compound  symmetry  case  method  remark  result
bixbyite In2O3  #206  P interstitial (P_{i}), q = +5, without phonon-carrier scattering  PBEsol (partly with r²SCAN force constants) + T-matrix and Boltzmann transport  the same calculation in r2SCAN missed its lab check on dopants that give free carriers; the defect's scattering is probably a little low; rough, as an atom is too loosely held to be harmonic  lattice thermal conductivity at 300 K (1e17 defects/cm³) 12.7 W/(m K); lattice thermal conductivity at 300 K (1e18 defects/cm³) 12.2 W/(m K); lattice thermal conductivity at 300 K (1e19 defects/cm³) 9.31 W/(m K); lattice thermal conductivity at 300 K (1e20 defects/cm³) 4.27 W/(m K)
α-Ga2O3  -  Si interstitial (Si_{i}), direction-averaged, q = +4, n_def = 1e20 cm⁻³, carrier-phonon scattering not included  PBEsol (partly with r²SCAN force constants) + T-matrix and Boltzmann transport  the same calculation in r2SCAN missed its lab check on dopants that give free carriers; the defect's scattering is probably a little low  lattice thermal conductivity at 300 K (free paths limited by boundaries to 20 nm) 4.50 W/(m K); lattice thermal conductivity at 300 K (free paths limited by boundaries to 100 nm) 6.33 W/(m K); lattice thermal conductivity at 300 K (free paths limited by boundaries to 1000 nm) 9.01 W/(m K)
ZnInGaO4  #160  Co on the Zn site (Co_{Zn}), ordered structural model, uncharged, 3 unpaired electrons per defect, orientation-averaged  r²SCAN + T-matrix and Boltzmann transport  this method missed its lab check; leaves out scattering by the defect's spin or reorientation; the real, disordered material conducts heat much less well  lattice thermal conductivity at 300 K (1e17 defects/cm³) 24.0 W/(m K); lattice thermal conductivity at 300 K (1e18 defects/cm³) 24.0 W/(m K); lattice thermal conductivity at 300 K (1e19 defects/cm³) 24.0 W/(m K); lattice thermal conductivity at 300 K (1e20 defects/cm³) 23.8 W/(m K); lattice thermal conductivity at 300 K (1e21 defects/cm³) 22.2 W/(m K)
4H-SiC  #186  Li on the C site (Li_{C}), 4H crystal with 1E20 cm-3 defects of charge +1, Li shifted off the k-type C site as in a vacancy-interstitial complex, carrier-phonon scattering omitted, orientation-averaged  HSE06 (partly with r²SCAN force constants) + T-matrix and Boltzmann transport  the same calculation in r2SCAN missed its lab check on dopants that give free carriers; from a small supercell, whose images affect the defect strongly  lattice thermal conductivity at 300 K (with only the defect's mass change) 465 W/(m K)